Within r2SCAN on a learned potential's geometries, one carbon atom introduced into the amorphous W4N structure (results from individual cells averaged) (remark: a learned potential made the glass) is found to have an average hopping distance along the lowest-barrier endless path of 1.5 angstrom.